Computed values

[r2SCAN+rVV10] Al5As3SeS2 (space group Pmc2_1, No. 26): calculated energy gap = 2.76 eV
[hybrid DFT (HSE06)] Cd2Ga6S11 (space group C2): calculated minimum direct band gap = 2.82 eV
[DFT (r2SCAN)] MnCu4O2 (space group R-3), elements: metals: minimum anti-site pair energy = 0.84 eV
[DFT (r2SCAN)] HfZrMnFeSi2 (space group Pmc2_1, No. 26): compression modulus = 141 GPa